Computed values

Calculations on LiV3OF11 in P21, no. 4 with r²SCAN+U+rVV10 yield a compression modulus of 32 GPa.

With r²SCAN+rVV10, we obtain for ordered BiSb1.5P1.5 in P1, no. 1 a mean atomic volume of 28 Å3/atom.

Calculations on Ge3Sb4 in P-3m1 with r²SCAN+rVV10 yield a mean atomic volume of 28 Å3/atom.

With r²SCAN+rVV10, we obtain for TiMn3RuP4 in P21/m, no. 11 a calculated density of 5.82 g cm⁻³, an energy relative to the most stable decomposition products of 83 meV atom⁻¹, a cohesive energy (E_coh) of 4.73 eV/atom and a DOS at E_F of 0.38 per eV per atom.

Calculations on RbSnAs in P63mc with HSE06 with spin-orbit coupling yield a difference between the direct and fundamental band gaps (HSE06+SOC) of 0.06 eV and a SOC-induced band gap narrowing (HSE06) of 0.06 eV.

Calculations on SrNiF6 in P2/c, no. 13 (non-spin-polarized) with r²SCAN yield an enthalpy of formation of -2.7 eV/atom.

With GGA-PBEsol, we obtain for YZn11 in Pm-3m a calculated density of 7.36 g cm⁻³, an energy relative to the most stable decomposition products of -1 meV atom⁻¹ and a DOS at E_F of 0.22 per eV per atom.

With r²SCAN, we obtain for ZrCo3Ge3 in Cmcm an enthalpy of formation of -0.3 eV/atom.

With r²SCAN+rVV10, we obtain for GeSb2Se7 in P1, no. 1 an enthalpy of formation of -0.2 eV/atom.

With r²SCAN, we obtain for a Nb6BeSn(321) slab in Pm-3, no. 200 a surface energy per unit area of 1.9 J/m2.

Calculations on ZrSi2N4 in R-3, no. 148 with r²SCAN yield a calculated density of 4.00 g cm⁻³ and a cohesive energy (E_coh) of 6.26 eV/atom.

Calculations on Sc2HfN in P63/mmc, no. 194 with r²SCAN yield a mean atomic volume of 17 Å3/atom.

With diffusion Monte Carlo on cohesion (with LDA's fixed nodes, against r²SCAN), we obtain for Si3B22C4 in P1 a DMC correction to E_coh of -0.13 eV/atom.

With r²SCAN+rVV10, we obtain for CoMn2Br6 in Pnnm, no. 58 a maximum atomic magnetic moment μ_max of 4.44 μB, a saturation magnetization of 0.00 T and an energy change from FM to the most stable non-FM ordering of -49 meV per magnetic atom.

Calculations on UZrMo4 in R3m with r²SCAN yield a net spin moment of 0.0 Bohr magnetons per atom.

With r²SCAN+D4, we obtain for CdSb4S4 in P-3m1 a net spin moment of 0.0 Bohr magnetons per atom.